## Pb2ZrSnSe6 (space group Cm)
mBJ results
hole mass (harmonic mean over directions): 1.229 m_e

## AlGa3B4N4P4 (space group P-6m2), +3% biaxial strain in the (0001) plane, other dimensions held
optB88-vdW results
remark: doubtful
hole mass (harmonic mean over directions): 1.185 m_e

## GaInCdSe₄ (space group I4̄)
PBE+SOC results
hole mass (harmonic mean over directions): 0.297 m_e

## CaSc2ZrO6 (space group R32)
PBEsol results
hole mass (harmonic mean over directions): 0.783 m_e

## GeSi5 (space group Pmma), at 1.5 GPa
PBE results
hole mass (harmonic mean over directions): 0.199 m_e

## LuLaMgO₄ (space group I4mm)
r2SCAN results
hole mass (harmonic mean over directions): 2.058 m_e

## BaSrTi₂O₆ (BST50) (space group P4/mmm), in the unit cell of BaSrHf₂O₆
PBEsol results
remark: doubtful
hole mass (harmonic mean over directions): 1.232 m_e

## Ge2Si (space group Imm2), at 2 GPa
PBE results
hole mass (harmonic mean over directions): 0.108 m_e

## Zn₆Cd₂SeS₅Te₂ (space group Cmm2), ε_biax = +2% in the (001) plane
PBE+D3 results
hole mass (harmonic mean over directions): 0.284 m_e

## AlGaIn₄P₆ (space group P3m1)
PBEsol results
hole mass (harmonic mean over directions): 0.213 m_e
shear modulus (Hill average): 35.36 GPa
Young's modulus (Hill average): 91.07 GPa
elastic constant C11: 120.9 GPa
elastic constant C12: 49.99 GPa

## Te₂SiO₆ (space group P2₁/c)
LDA results
hole mass (harmonic mean over directions): 1.566 m_e

## Al₅P₄As (space group I4̄), ε_biax = -2% in the (001) plane
PBEsol results
hole mass (harmonic mean over directions): 0.329 m_e
energy relative to the unstrained cell: 6.730 meV/atom
mean in-plane stress, positive in tension: -2.594 GPa